Calculated properties

Crystal & System & Theory & Remark & Result \\
\hline
CH3CH(CH)N* dissociation to CH3C(CH)N* + H* on the CoSi2(110) surface exposing both Co and Si & - & r2SCAN+rVV10//rev-vdW-DF2 & the same calculation in rev-vdW-DF2 missed its lab check & reaction barrier measured from the adsorbed reactant 0.65 eV \\
pristine GaN(10-10) & C atom (in CH3Al; bonded to 3 H and Al) of reacted AlMe3 (split into CH3Al (on Ga and N) and 2 × CH3 (on Ga)), adsorption density 1.01 nm⁻² & r2SCAN ΔSCF on r2SCAN+rVV10 geometries & its lab check passed, but had no case like this; other products may be lower & E_B(C 1s) (adsorbate-free surface E_vac = 0, calibrated to one experimental line) 289.20 eV \\